Relaxed structures from a DFT study of cyclo[C(CHCH2)CCCHCH] adsorbed on Al-terminated NiAl(100)

They can include metastable forms and reference structures, such as a clean host or a free molecule. Learned potentials proposed many of the starting structures, and made any amorphous part.

A slab (Al48C7H5Ni36), relaxed in rev-vdW-DF2 with the first 48 atoms held:
96
Lattice="10.3862 0 0 -3.9947 9.5872 0 0 0 25" pbc="T T F"
Al 1.997 0.4 6
Al 5.992 1.198 6
Al -0.399 1.997 6
Al 3.595 2.796 6
Al 7.59 3.595 6
Al 1.198 4.394 6
Al 5.193 5.193 6
Al -1.198 5.992 6
Al 2.796 6.791 6
Al 6.791 7.59 6
Al 0.399 8.389 6
Al 4.394 9.188 6
Ni 0 0 7.44
Ni 3.995 0.799 7.44
Ni 7.989 1.598 7.44
Ni 1.598 2.397 7.44
Ni 5.593 3.196 7.44
Ni -0.799 3.995 7.44
Ni 3.196 4.794 7.44
Ni 7.19 5.593 7.44
Ni 0.799 6.392 7.44
Ni 4.794 7.19 7.44
Ni -1.598 7.989 7.44
Ni 2.397 8.788 7.44
Al 1.997 0.4 8.881
Al 5.992 1.198 8.881
Al -0.399 1.997 8.881
Al 3.595 2.796 8.881
Al 7.59 3.595 8.881
Al 1.198 4.394 8.881
Al 5.193 5.193 8.881
Al -1.198 5.992 8.881
Al 2.796 6.791 8.881
Al 6.791 7.59 8.881
Al 0.399 8.389 8.881
Al 4.394 9.188 8.881
Ni 0 0 10.321
Ni 3.995 0.799 10.321
Ni 7.989 1.598 10.321
Ni 1.598 2.397 10.321
Ni 5.593 3.196 10.321
Ni -0.799 3.995 10.321
Ni 3.196 4.794 10.321
Ni 7.19 5.593 10.321
Ni 0.799 6.392 10.321
Ni 4.794 7.19 10.321
Ni -1.598 7.989 10.321
Ni 2.397 8.788 10.321
Al 5.975 1.192 11.748
Al 7.6 3.631 11.748
Al -1.216 5.975 11.749
Al 0.411 8.387 11.722
Al 1.983 0.438 11.767
Al -0.375 1.98 11.773
Al 3.585 2.801 11.791
Al 1.229 4.347 11.775
Al 5.175 5.219 11.796
Al 2.84 6.798 11.785
Al 6.742 7.593 11.786
Al 4.405 9.178 11.786
Ni 7.971 1.642 13.126
Ni 0.821 6.345 13.071
Ni -1.624 8.021 13.074
Ni 5.625 3.2 13.159
Ni -0.724 3.929 13.248
Ni 2.407 8.788 13.23
Ni 3.954 0.729 13.27
Ni 3.172 4.843 13.322
Ni 7.143 5.688 13.292
Ni -3.963 9.564 13.275
Ni 1.61 2.406 13.408
Ni 4.763 7.225 13.458
Al -1.189 5.859 14.502
Al 0.396 8.295 14.506
Al 5.998 1.206 14.571
Al -0.456 1.958 14.626
Al 3.679 2.798 14.602
Al 7.587 3.596 14.554
Al 5.194 5.153 14.65
Al 4.361 9.295 14.639
Al 2.031 0.378 14.697
Al 1.201 4.425 14.766
Al 2.683 6.86 14.76
Al 6.799 7.638 14.785
C -1.04 7.101 15.968
C -2.117 8.046 16.135
C 1.271 5.308 16.623
C 1.49 6.841 16.552
C 0.188 7.622 16.55
C -1.526 9.205 16.783
C -0.129 8.931 17.026
H 2.14 4.847 17.125
H 0.372 5.058 17.216
H 1.92 0.411 17.302
H 2.137 7.22 17.361
H 4.55 0.013 17.551

A slab (Al48C7H5Ni36), relaxed in rev-vdW-DF2 with the first 48 atoms held:
96
Lattice="10.3862 0 0 -3.9947 9.5872 0 0 0 25" pbc="T T F"
Al 1.997 0.4 6
Al 5.992 1.198 6
Al -0.399 1.997 6
Al 3.595 2.796 6
Al 7.59 3.595 6
Al 1.198 4.394 6
Al 5.193 5.193 6
Al -1.198 5.992 6
Al 2.796 6.791 6
Al 6.791 7.59 6
Al 0.399 8.389 6
Al 4.394 9.188 6
Ni 0 0 7.44
Ni 3.995 0.799 7.44
Ni 7.989 1.598 7.44
Ni 1.598 2.397 7.44
Ni 5.593 3.196 7.44
Ni -0.799 3.995 7.44
Ni 3.196 4.794 7.44
Ni 7.19 5.593 7.44
Ni 0.799 6.392 7.44
Ni 4.794 7.19 7.44
Ni -1.598 7.989 7.44
Ni 2.397 8.788 7.44
Al 1.997 0.4 8.881
Al 5.992 1.198 8.881
Al -0.399 1.997 8.881
Al 3.595 2.796 8.881
Al 7.59 3.595 8.881
Al 1.198 4.394 8.881
Al 5.193 5.193 8.881
Al -1.198 5.992 8.881
Al 2.796 6.791 8.881
Al 6.791 7.59 8.881
Al 0.399 8.389 8.881
Al 4.394 9.188 8.881
Ni 0 0 10.321
Ni 3.995 0.799 10.321
Ni 7.989 1.598 10.321
Ni 1.598 2.397 10.321
Ni 5.593 3.196 10.321
Ni -0.799 3.995 10.321
Ni 3.196 4.794 10.321
Ni 7.19 5.593 10.321
Ni 0.799 6.392 10.321
Ni 4.794 7.19 10.321
Ni -1.598 7.989 10.321
Ni 2.397 8.788 10.321
Al 5.126 5.175 11.749
Al -1.199 5.987 11.736
Al 0.403 8.37 11.747
Al 1.992 0.42 11.777
Al 6.032 1.218 11.77
Al -0.391 1.944 11.798
Al 3.603 2.802 11.794
Al 7.596 3.583 11.769
Al 1.208 4.396 11.756
Al 2.798 6.782 11.779
Al 6.778 7.635 11.771
Al 4.414 9.213 11.799
Ni 7.1 5.608 13.033
Ni -0.744 3.95 13.127
Ni 4.081 0.782 13.181
Ni -1.604 8.006 13.184
Ni 2.393 8.788 13.164
Ni 1.561 2.434 13.279
Ni 5.657 3.191 13.337
Ni 3.088 4.779 13.305
Ni 0.781 6.339 13.315
Ni 4.813 7.215 13.274
Ni 8.037 1.701 13.365
Ni -3.961 9.528 13.456
Al 5.125 5.184 14.534
Al -1.248 6.021 14.48
Al 2.094 0.42 14.578
Al 6.033 1.175 14.623
Al 3.604 2.758 14.599
Al 2.795 6.828 14.619
Al 0.413 8.382 14.581
Al 4.337 9.185 14.625
Al 7.649 3.774 14.697
Al -0.396 1.978 14.778
Al 1.149 4.391 14.82
Al 6.798 7.461 14.773
C -2.057 5.093 16.079
C -2.628 6.48 16.244
C -0.186 2.59 16.684
C 0.281 4.056 16.715
C -0.788 5.078 16.801
H 0.588 1.944 17.133
C -1.751 7.142 17.159
H 9.278 2.454 17.279
H 1.036 4.245 17.495
C -0.66 6.323 17.479
H -1.883 8.168 17.509
H 0.183 6.596 18.116

A slab (Al48C7H5Ni36), relaxed in rev-vdW-DF2 with the first 48 atoms held:
96
Lattice="10.3862 0 0 -3.9947 9.5872 0 0 0 25" pbc="T T F"
Al 1.997 0.4 6
Al 5.992 1.198 6
Al -0.399 1.997 6
Al 3.595 2.796 6
Al 7.59 3.595 6
Al 1.198 4.394 6
Al 5.193 5.193 6
Al -1.198 5.992 6
Al 2.796 6.791 6
Al 6.791 7.59 6
Al 0.399 8.389 6
Al 4.394 9.188 6
Ni 0 0 7.44
Ni 3.995 0.799 7.44
Ni 7.989 1.598 7.44
Ni 1.598 2.397 7.44
Ni 5.593 3.196 7.44
Ni -0.799 3.995 7.44
Ni 3.196 4.794 7.44
Ni 7.19 5.593 7.44
Ni 0.799 6.392 7.44
Ni 4.794 7.19 7.44
Ni -1.598 7.989 7.44
Ni 2.397 8.788 7.44
Al 1.997 0.4 8.881
Al 5.992 1.198 8.881
Al -0.399 1.997 8.881
Al 3.595 2.796 8.881
Al 7.59 3.595 8.881
Al 1.198 4.394 8.881
Al 5.193 5.193 8.881
Al -1.198 5.992 8.881
Al 2.796 6.791 8.881
Al 6.791 7.59 8.881
Al 0.399 8.389 8.881
Al 4.394 9.188 8.881
Ni 0 0 10.321
Ni 3.995 0.799 10.321
Ni 7.989 1.598 10.321
Ni 1.598 2.397 10.321
Ni 5.593 3.196 10.321
Ni -0.799 3.995 10.321
Ni 3.196 4.794 10.321
Ni 7.19 5.593 10.321
Ni 0.799 6.392 10.321
Ni 4.794 7.19 10.321
Ni -1.598 7.989 10.321
Ni 2.397 8.788 10.321
Al 2.01 0.397 11.746
Al -0.411 2.007 11.734
Al 5.982 1.194 11.785
Al 3.57 2.773 11.758
Al 7.586 3.599 11.768
Al 1.182 4.39 11.776
Al 5.194 5.233 11.757
Al -1.181 5.965 11.766
Al 2.816 6.82 11.785
Al 6.811 7.583 11.775
Al 0.435 8.39 11.777
Al 4.353 9.177 11.78
Ni 10.354 0.029 13.084
Ni 5.543 3.255 13.146
Ni 3.184 4.787 13.149
Ni 8 1.567 13.229
Ni -1.525 7.966 13.212
Ni 3.998 0.754 13.285
Ni 1.515 2.345 13.319
Ni -0.815 3.92 13.268
Ni 7.191 5.586 13.284
Ni 0.863 6.42 13.267
Ni 4.886 7.284 13.317
Ni 2.352 8.814 13.422
Al -1.158 5.914 14.543
Al 1.976 0.363 14.55
Al 5.973 1.309 14.626
Al 3.582 2.811 14.571
Al 7.527 3.572 14.601
Al 1.225 4.407 14.617
Al 5.156 5.204 14.591
Al 2.866 6.741 14.613
Al -0.445 1.962 14.662
Al 6.909 7.561 14.676
Al 4.335 9.194 14.742
Al 0.355 8.361 14.771
C 9.652 0.092 16.147
C -3.471 8.963 16.091
C 1.54 0.218 16.756
C -0.485 1.349 16.832
C -0.286 8.378 16.803
C 2.942 0.001 16.946
H -0.862 7.449 16.919
C 0.88 1.431 17.172
H 9.131 2.038 17.188
H 3.49 0.885 17.291
H 0.631 8.366 17.406
H 1.364 2.251 17.703

A slab (Al48C7H5Ni36), relaxed in rev-vdW-DF2 with the first 48 atoms held:
96
Lattice="10.3862 0 0 -3.9947 9.5872 0 0 0 25" pbc="T T F"
Al 1.997 0.4 6
Al 5.992 1.198 6
Al -0.399 1.997 6
Al 3.595 2.796 6
Al 7.59 3.595 6
Al 1.198 4.394 6
Al 5.193 5.193 6
Al -1.198 5.992 6
Al 2.796 6.791 6
Al 6.791 7.59 6
Al 0.399 8.389 6
Al 4.394 9.188 6
Ni 0 0 7.44
Ni 3.995 0.799 7.44
Ni 7.989 1.598 7.44
Ni 1.598 2.397 7.44
Ni 5.593 3.196 7.44
Ni -0.799 3.995 7.44
Ni 3.196 4.794 7.44
Ni 7.19 5.593 7.44
Ni 0.799 6.392 7.44
Ni 4.794 7.19 7.44
Ni -1.598 7.989 7.44
Ni 2.397 8.788 7.44
Al 1.997 0.4 8.881
Al 5.992 1.198 8.881
Al -0.399 1.997 8.881
Al 3.595 2.796 8.881
Al 7.59 3.595 8.881
Al 1.198 4.394 8.881
Al 5.193 5.193 8.881
Al -1.198 5.992 8.881
Al 2.796 6.791 8.881
Al 6.791 7.59 8.881
Al 0.399 8.389 8.881
Al 4.394 9.188 8.881
Ni 0 0 10.321
Ni 3.995 0.799 10.321
Ni 7.989 1.598 10.321
Ni 1.598 2.397 10.321
Ni 5.593 3.196 10.321
Ni -0.799 3.995 10.321
Ni 3.196 4.794 10.321
Ni 7.19 5.593 10.321
Ni 0.799 6.392 10.321
Ni 4.794 7.19 10.321
Ni -1.598 7.989 10.321
Ni 2.397 8.788 10.321
Al 6.005 1.195 11.746
Al 3.584 2.805 11.734
Al 1.957 0.389 11.781
Al -0.409 1.992 11.784
Al 7.564 3.572 11.758
Al 1.195 4.397 11.768
Al 5.177 5.189 11.775
Al -1.197 6.032 11.757
Al 2.814 6.764 11.765
Al 6.811 7.619 11.784
Al 0.419 8.382 11.775
Al 4.43 9.189 11.777
Ni 3.964 0.828 13.086
Ni -0.849 4.053 13.145
Ni 7.18 5.586 13.149
Ni 1.609 2.366 13.229
Ni 2.47 8.765 13.212
Ni 7.994 1.553 13.285
Ni 5.51 3.144 13.319
Ni 3.18 4.718 13.267
Ni 0.801 6.385 13.283
Ni 4.858 7.22 13.266
Ni -1.505 8.082 13.317
Ni 10.341 0.025 13.422
Al 2.838 6.711 14.543
Al 5.973 1.163 14.552
Al -0.418 2.108 14.626
Al 7.577 3.611 14.57
Al 1.135 4.371 14.6
Al 5.219 5.206 14.615
Al -1.234 6.002 14.59
Al 6.862 7.539 14.612
Al 1.939 0.404 14.742
Al 3.55 2.763 14.663
Al 0.517 8.359 14.676
Al 4.351 9.158 14.773
C 4.515 0.173 16.091
C 3.259 0.892 16.148
C 5.534 1.016 16.753
C 3.511 2.149 16.831
C 3.708 9.174 16.797
C 6.938 0.8 16.936
H 3.127 8.249 16.918
C 4.877 2.23 17.168
H 2.741 2.839 17.188
H 7.485 1.685 17.28
H 4.62 9.16 17.408
H 5.364 3.049 17.698
